Calculated properties

| compound | space group | case | functional | remark | result |
|---|---|---|---|---|---|
| MoSi2-type Ti2Pd | I4/mmm, #139 | (101) surface plane, 14.7 Å slab | r²SCAN | - | electronic density of states near the Fermi level (within about 0.2 eV) 0.858 states/eV per atom |
| Fe2Al | P-3m1 | - | PBEsol+SOC | - | electronic density of states near the Fermi level (within about 0.2 eV) 0.592 states/eV per atom; largest on-site spin moment 2.102 μB; largest orbital moment magnitude on any atom 0.040 μB |
| Tl2WCl4Br2 | C2/m | - | HSEsol | doubtful: the run may have ended in a false, metastable or unconverged electronic or spin state | electronic density of states near the Fermi level (within about 0.2 eV) 0.710 states/eV per atom |
| Zr2NiCu | P21/m, #11 | (001) surface plane, 11.9 Å slab | PBEsol | - | electronic density of states near the Fermi level (within about 0.2 eV) 1.061 states/eV per atom |
| Sc5AsSe4 | Immm, #71 | (100) surface plane, 5.7 Å slab | HSE06 | - | electronic density of states near the Fermi level (within about 0.2 eV) 0.316 states/eV per atom |
| Mg2YPd4Al | R-3m, #166 | (11-20) surface plane, 11.3 Å slab | vdW-DF2 | - | electronic density of states near the Fermi level (within about 0.2 eV) 0.466 states/eV per atom |
| RuCoCuAl | F-43m, #216 | (110) surface plane, 8.2 Å slab | HSE06 | - | electronic density of states near the Fermi level (within about 0.2 eV) 0.376 states/eV per atom; spin polarisation near the Fermi level -12.95 %; largest on-site spin moment 2.066 μB |
| Fe2Pt3Ni | P4/mmm, #123 | - | HSE06 | - | electronic density of states near the Fermi level (within about 0.2 eV) 0.424 states/eV per atom; spin polarisation near the Fermi level -49.32 %; largest on-site spin moment 3.504 μB |
| MgTiAuAg | F-43m, #216 | (110) surface plane, 6.8 Å slab | r²SCAN+rVV10 | - | electronic density of states near the Fermi level (within about 0.2 eV) 0.956 states/eV per atom |
| Mg2LaPd2 | I4/mmm, #139 | (100) surface plane, 10.3 Å slab | r²SCAN | doubtful | electronic density of states near the Fermi level (within about 0.2 eV) 0.441 states/eV per atom |
| Ir5CoAl4 | - | slab model of the (110) surface, ~8 Å thick, outermost Co replaced by Cu | PBEsol | - | electronic density of states near the Fermi level (within about 0.2 eV) 0.669 states/eV per atom; spin polarisation near the Fermi level -10.13 %; largest on-site spin moment 1.844 μB |
| NpSe | Fm-3m, #225 | (110) surface plane, 10.1 Å slab | LDA+SOC | - | electronic density of states near the Fermi level (within about 0.2 eV) 3.218 states/eV per atom; largest on-site spin moment 3.589 μB; largest orbital moment magnitude on any atom 3.887 μB |
| Ti2PdZn | I4/mmm | - | mBEEF | - | electronic density of states near the Fermi level (within about 0.2 eV) 1.127 states/eV per atom; avg. Fermi velocity v_F 3.796 10⁵ m/s |
| TaW2Mo | P4mm, #99 | (110) surface plane, 6.7 Å slab | PBEsol | - | electronic density of states near the Fermi level (within about 0.2 eV) 1.007 states/eV per atom |
| RuRh2Pt | I-4m2, #119 | (100) surface plane, 3.8 Å slab | HSE06 | - | electronic density of states near the Fermi level (within about 0.2 eV) 1.156 states/eV per atom |
| Sc2Co3Al | - | slab model of the (10-10) surface, about 9 Å thick, orientation given in the ordered crystal's axes, with nickel in place of the outermost cobalt | LDA | - | electronic density of states near the Fermi level (within about 0.2 eV) 1.080 states/eV per atom; largest on-site spin moment 0.013 μB |
| Ta2Te3 | C2/m | - | HISS | - | electronic density of states near the Fermi level (within about 0.2 eV) 0.233 states/eV per atom |
| Sc4HfNi5 | P4/mmm, #123 | (101) surface plane, 9.2 Å slab | HSE06 | - | electronic density of states near the Fermi level (within about 0.2 eV) 0.452 states/eV per atom |
| Au2AgZn | P4/mmm, #123 | (110) surface plane, 4.2 Å slab | r²SCAN+D3(BJ) | - | electronic density of states near the Fermi level (within about 0.2 eV) 0.242 states/eV per atom |
| SrNi2Ge2 | I4/mmm, #139 | (101) surface plane, 11.5 Å slab | r²SCAN | - | electronic density of states near the Fermi level (within about 0.2 eV) 0.632 states/eV per atom |
| BaCuGa2 | Cmcm, #63 | (110) surface plane, 7.8 Å slab | HSE12s | - | electronic density of states near the Fermi level (within about 0.2 eV) 0.623 states/eV per atom |
| Sc3Zn4Al2 | C2/m, #12 | (010) surface plane, 8.6 Å slab | HSE06 | - | electronic density of states near the Fermi level (within about 0.2 eV) 0.617 states/eV per atom |
| ZrTi2V2N5 | I4/mmm, #139 | - | r²SCAN | - | electronic density of states near the Fermi level (within about 0.2 eV) 0.560 states/eV per atom |
| HfPdSi | P-62m, #189 | (10-10) surface plane, 18.9 Å slab | HSE06 | - | electronic density of states near the Fermi level (within about 0.2 eV) 0.235 states/eV per atom |
| Ti4IrAu | P4/mmm | - | LDA | - | electronic density of states near the Fermi level (within about 0.2 eV) 0.517 states/eV per atom |
| Hf5MoRu4 | P4/mmm | - | HISS | - | electronic density of states near the Fermi level (within about 0.2 eV) 0.374 states/eV per atom |
| YIr3 | C2/m, #12 | (100) surface plane, 4.3 Å slab | r²SCAN+rVV10 | - | electronic density of states near the Fermi level (within about 0.2 eV) 1.034 states/eV per atom |
| PtAl3 | Pnma, #62 | (100) surface plane, 13.7 Å slab | mBEEF | - | electronic density of states near the Fermi level (within about 0.2 eV) 0.348 states/eV per atom |
| Fe2Ir | C2/m, #12 | (100) surface plane, 16.7 Å slab | HSE06 | - | electronic density of states near the Fermi level (within about 0.2 eV) 0.360 states/eV per atom; spin polarisation near the Fermi level -26.45 %; largest on-site spin moment 3.347 μB |
| CoPt2Cu | P4/mmm, #123 | - | HLE17 | - | electronic density of states near the Fermi level (within about 0.2 eV) 0.614 states/eV per atom; avg. Fermi velocity v_F 5.267 10⁵ m/s; spin polarisation near the Fermi level -50.87 %; largest on-site spin moment 2.104 μB |
| Ag4Al5 | P-1, #2 | - | HSE06 | - | electronic density of states near the Fermi level (within about 0.2 eV) 0.256 states/eV per atom |
| SrRhGe3 | I4mm, #107 | (100) surface plane, 6.6 Å slab | r²SCAN | - | electronic density of states near the Fermi level (within about 0.2 eV) 0.478 states/eV per atom |